Computed values

GGA-PBE gives LiBO (Pnma) a shear modulus of 110 GPa and a Young's modulus of 266 GPa.

r2SCAN+U predicts that NaNi2O4 (P21/m) has a calculated band gap of 0.28 eV.